First-principles data

| compound | space group | system | theory | result |
|---|---|---|---|---|
| ordered Sn₀.₅Ge₀.₅Se₂ | #10 | two-dimensional (2D) nanosheet, 1L nanosheet | DFT (LDA) | ionization energy 5.9 eV |
| MnP-type platinum silicide | - | As-on-Si substitution, substitution level 1/16 | DFT-r2SCAN | substitution energy E_sub 1.2 eV |